Task: estimate the r2SCAN result for Hf2NiRh5 [Pbam].
Answer: CIE L* 72, color coordinate a* 8, colour coordinate b* -12 and chroma C* 14

Q: What does r2SCAN give for Mg3ZnAl3Ge2 [P-62m]?
A: The CIE L* is 83, the color coordinate a* is -1, the colour coordinate b* is -6 and the chroma C* is 7.

Task: estimate the r2SCAN result for Sr2RhPdGa4 [Amm2].
Answer: CIE L* 78, color coordinate a* 6, colour coordinate b* 14 and chroma C* 16

Task: estimate the r2SCAN result for Hf3Cu2Zn4 [#12].
Answer: CIE L* 77, color coordinate a* 1, colour coordinate b* 9 and chroma C* 9

Q: What does r2SCAN give for Ra2SrRuO6 [#225]?
A: The CIE L* is 54, the color coordinate a* is 0.00, the colour coordinate b* is -4 and the chroma C* is 4.

Q: What does r2SCAN give for La2Zn2In3 [#63]?
A: The CIE L* is 81, the color coordinate a* is 0.00, the colour coordinate b* is 1 and the chroma C* is 2.

Q: What does r2SCAN give for Sc6Rh5Ga [#71]?
A: The CIE L* is 70, the color coordinate a* is 11, the colour coordinate b* is 13 and the chroma C* is 16.

Task: estimate the r2SCAN result for Pd3Cu2Al [#65].
Answer: CIE L* 81, color coordinate a* 1, colour coordinate b* 7 and chroma C* 7

Q: What does r2SCAN give for Fe3Sn2Ge [#191]?
A: The CIE L* is 78, the color coordinate a* is -2, the colour coordinate b* is 4 and the chroma C* is 5.

Q: What does r2SCAN give for La3Rh2Zn9 [Immm]?
A: The CIE L* is 81, the color coordinate a* is 1, the colour coordinate b* is 4 and the chroma C* is 4.

Task: estimate the r2SCAN result for BaAg3In3 [#59].
Answer: CIE L* 82, color coordinate a* 2, colour coordinate b* -1 and chroma C* 3

Q: What does r2SCAN give for Zn7Al [#187]?
A: The CIE L* is 92, the color coordinate a* is -1, the colour coordinate b* is -2 and the chroma C* is 2.